[r2SCAN+rVV10] Y8C3N (R-3m): largest atomic moment = 0.04 μB, magnetisation = 0.06 T, size of the spin polarisation at Fermi level = 4 %
[DFT (r2SCAN)] ZnAl2O4 spinel: density = 4.62 g/cm³, energy above competing phases = -66 meV/atom, cohesive energy = 5.76 eV/atom [experiment: density 4.55 g/cm³ (gahnite, specific gravity of mineral)]
[r2SCANh] Ag2ZnSiSe4 (I-4): calculated least direct gap = 2.03 eV, calculated band gap with spin-orbit coupling = 1.98 eV, density = 5.39 g/cm³, energy above competing phases = 2 meV/atom
[DFT (r2SCAN)] Y3IrGa3 (C2/m): magnetic moment = 0.0 μB/atom